- β-Ga₂O₃ (010), clean surface, reaction Ga(CH3COO)2* + CH3COOH(g) → Ga(CH3COO)3* + H* (on O) at a top Ga atom (originally bonded to 3 O), cell area 1.37 nm²: r2SCAN+rVV10 (remark: not checked against measurements; a state may be metastable; the surface is metastable, as it has a lower form) reaction energy of the ligand uptake step -2.04 eV
- surface-fluorinated α-Al₂O₃(0001), 15.3 F nm⁻², reaction Al* + F* + HI(g) → AlI* + HF(g) at a top Al atom (originally bonded to 3 O and 3 F), cell area 1.37 nm²: r2SCAN+rVV10 (remark: not checked against measurements) reaction energy of the ligand uptake step 1.92 eV
- α-AlF3(01-12) with one added AlF3 unit, reaction AlBr2* + F* + HBr(g) → AlBr3* + HF(g) at the added Al atom (originally bonded to 5 F), 1.92 nm² cell: RPBE//r2SCAN+rVV10 (remark: not checked against measurements; a state may be metastable) reaction energy of the ligand uptake step 0.56 eV
- LaF₃(0001), reaction LaBr* + F* + HBr(g) → LaBr2* + HF(g) at a top La atom (originally bonded to 9 F), cell area 1.33 nm²: HSE06-D3(BJ)//r2SCAN+rVV10 (remark: not checked against measurements) reaction energy of the ligand uptake step -0.42 eV
- fivefold-coordinated site on GaF₃(01-12), reaction GaI2* + F* + HI(g) → GaI3* + HF(g) at a top Ga atom (originally bonded to 5 F), cell area 2.01 nm²: HSE06-D3(BJ)//r2SCAN+rVV10 (remark: not checked against measurements; a state may be metastable) reaction energy of the ligand uptake step 0.38 eV
- a-HfO₂ with 6.7 F/nm², reaction Hf(CO)* + CO(g) → Hf(CO)2* at a top Hf atom (originally bonded to 5 F and 1 O), cell area 1.19 nm²: r2SCAN+rVV10 (remark: not checked against measurements; a state may be metastable; one patch of a glass that a learned potential made; the surface is metastable, as it has a lower form) reaction energy of the ligand uptake step 0.12 eV
- F-covered bixbyite Y₂O₃(111) with 3.1 F atoms per nm², reaction YCl2* + F* + HCl(g) → YCl3* + HF(g) at a top Y atom (originally bonded to 3 O and 3 F), cell area 1.94 nm²: rev-vdW-DF2//r2SCAN+rVV10 (remark: not checked against measurements; a state may be metastable) reaction energy of the ligand uptake step 0.14 eV
- HfF₄(100) with one added HfF₄ unit, reaction Hf(acac)3* + F* + Hacac(g) → Hf(acac)4* + HF(g) at the added Hf atom (originally bonded to 6 F), cell area 1.52 nm²: HSE06-D3(BJ)//r2SCAN+rVV10 (remark: not checked against measurements; a state may be metastable; crowded by its periodic images) reaction energy of the ligand uptake step 0.78 eV
- HfF₄(100), reaction Hf* + F* + HI(g) → HfI* + HF(g) at a top Hf atom (originally bonded to 6 F), cell area 1.52 nm²: RPBE//r2SCAN+rVV10 (remark: not checked against measurements) reaction energy of the ligand uptake step 0.59 eV
- LiF(100), reaction Li* + F* + H2(g) → LiH* + HF(g) at a top Li atom (originally bonded to 5 F), 1.18 nm² cell: ωB97M-V//r2SCAN+rVV10 (remark: not checked against measurements) reaction energy of the ligand uptake step 2.52 eV
- CoCl2(10-14), reaction Co* + CH3CN(g) → Co(CH3CN)* at a top Co atom (originally bonded to 5 Cl), 1.49 nm² cell: ωB97M-V//r2SCAN+rVV10 (remark: not checked against measurements) reaction energy of the ligand uptake step -0.79 eV
- bare m-HfO₂(-111) surface, reaction Hf(acac)* + Hacac(g) → Hf(acac)2* + H* (on O) at a top Hf atom (originally bonded to 6 O), cell area 1.31 nm²: r2SCAN+rVV10 (remark: not checked against measurements; a state may be metastable; crowded by its periodic images) reaction energy of the ligand uptake step -2.30 eV
- (110)-oriented rutile TiO₂ with a bare surface, reaction Ti(hfac)3* + Hhfac(g) → Ti(hfac)4* + H* (on O) at a top Ti atom (originally bonded to 5 O), cell area 1.15 nm²: RPBE//r2SCAN+rVV10 (remark: not checked against measurements; a state may be metastable; crowded by its periodic images; sensitive to the slab's thickness) reaction energy of the ligand uptake step 0.96 eV
- non-crystalline AlOF, reaction Al* + pyridine(g) → Al(py)* (py = pyridine) at a top Al atom (originally bonded to 4 F and 2 O), on a reconstructed surface, cell area 1.39 nm²: HSE06-D3(BJ)//r2SCAN+rVV10 (remark: not checked against measurements; a state may be metastable; one site of one small amorphous model) reaction energy of the ligand uptake step -1.42 eV
- Cu(111) with an adatom, reaction CuCl2(PMe3)* + PMe3(g) → CuCl2(PMe3)2* at the added Cu atom (originally bonded to 3 Cu), 1.37 nm² cell: RPBE//r2SCAN+rVV10 (remark: not checked against measurements; a ligand lies nearer to the terrace than to the adatom; a state may be metastable) reaction energy of the ligand uptake step -0.06 eV
- fluorinated wurtzite ZnO(10-10), with 11.9 F per nm², reaction Zn(CF3COO)* + F* + CF3COOH(g) → Zn(CF3COO)2* + HF(g) at a top Zn atom (originally bonded to 4 F and 1 O), 1.34 nm² cell: rev-vdW-DF2//r2SCAN+rVV10 (remark: not checked against measurements; the surface is metastable, as it has a lower form) reaction energy of the ligand uptake step -0.72 eV